Q: What does DFT (LDA) give for lanthanum iron germanide (LaFe2Ge) in P63/mmc?
A: The net magnetic moment μ is 0.6 Bohr magnetons per atom.

Task: estimate the hybrid DFT (HSE06) result for Mn4C3O in Cmmm.
Answer: net magnetic moment μ 1.7 Bohr magnetons per atom

Task: estimate the DFT-PBEsol result for UAuC2 in P4/nmm.
Answer: net magnetic moment μ 0.3 Bohr magnetons per atom

Q: What does BEEF-vdW give for Cu2VGaO4 in P-6m2?
A: The net magnetic moment μ is 0.2 Bohr magnetons per atom.

Q: What does N12 give for cesium vanadium chloride (CsVCl3) in P63/mmc (+1.5% biaxial strain in the (0001) plane) (remark: doubtful: the run may have ended in a false, metastable or unconverged electronic or spin state)?
A: The net magnetic moment μ is 0.5 Bohr magnetons per atom.

Q: What does r2SCAN+SOC give for Ni2In-type MnFeGe in P63/mmc?
A: The net magnetic moment μ is 2.0 Bohr magnetons per atom.

Q: What does hybrid DFT (HSE06) give for CrTeBr in C2/m?
A: The net magnetic moment μ is 1.0 Bohr magnetons per atom.

Task: estimate the DFT-PBEsol result for Y2FeAu intermetallic in P4/mmm (+0.75% biaxial strain in the (001) plane) (remark: doubtful).
Answer: net magnetic moment μ 0.3 Bohr magnetons per atom

Q: What does DFT (r2SCAN) give for RhCoAl2 intermetallic in Pm-3m?
A: The net magnetic moment μ is 0.1 Bohr magnetons per atom.

Q: What does hybrid DFT (HSE06) give for Ru2Co8Ni intermetallic in C2/m?
A: The net magnetic moment μ is 1.7 Bohr magnetons per atom.

Task: estimate the hybrid DFT (HSE06) result for lithium lead manganese chloride (Li2PbMnCl6) in P-1 (spins parallel).
Answer: net magnetic moment μ 0.5 Bohr magnetons per atom

Task: estimate the mBEEF result for iron platinum silicide (FePtSi) in P63/mmc.
Answer: net magnetic moment μ 0.9 Bohr magnetons per atom

Q: What does DFT-PBEsol give for Ir7Ni in Fm-3m?
A: The net magnetic moment μ is 0.3 Bohr magnetons per atom.

Q: What does DFT-PBEsol give for WCoPt2 in I4/mmm (spins alternating (101) planes)?
A: The net magnetic moment μ is 0.0 Bohr magnetons per atom.

Task: estimate the hybrid DFT (HSE06) result for CoPtAl2 in P1.
Answer: net magnetic moment μ 0.3 Bohr magnetons per atom

Q: What does vdW-DF2 give for Rh2Ni intermetallic in P-3m1?
A: The net magnetic moment μ is 0.1 Bohr magnetons per atom.

Task: estimate the DFT (r2SCAN) result for VMnFeIn intermetallic in F-43m (remark: doubtful).
Answer: net magnetic moment μ 1.1 Bohr magnetons per atom

Task: estimate the hybrid DFT (HSE06) result for Co2AgCu2In intermetallic in P3m1.
Answer: net magnetic moment μ 0.6 Bohr magnetons per atom

Task: estimate the DFT (r2SCAN) result for IrMn intermetallic in P4/mmm (+1.5% biaxial strain in the (001) plane).
Answer: net magnetic moment μ 0.0 Bohr magnetons per atom

Q: What does DFT-PBEsol give for MnPtTe in R3m (-1% uniaxial strain along [1-100])?
A: The net magnetic moment μ is 0.0 Bohr magnetons per atom.

Task: estimate the DFT (r2SCAN) result for WCrNi6 intermetallic in Pmm2 (+1% uniaxial strain along [010]).
Answer: net magnetic moment μ 0.0 Bohr magnetons per atom

Task: estimate the DFT-PBEsol result for iron cobalt boride (Fe2CoB2) in Immm.
Answer: net magnetic moment μ 0.8 Bohr magnetons per atom

Task: estimate the DFT-PBEsol result for Co3PtCu2 intermetallic in Amm2.
Answer: net magnetic moment μ 0.9 Bohr magnetons per atom

Q: What does DFT-PBEsol give for rhombohedral BiFeO3 (+2% biaxial strain in the (11-20) plane, other dimensions held)?
A: The net magnetic moment μ is 0.0 Bohr magnetons per atom.
When BiFeO3 (perovskite) is measured, the saturation moment per atom is 0.01 μB (in a saturating field, 5 K, weak ferromagnetism of canted antiferromagnet, epitaxial film, SQUID magnetometry).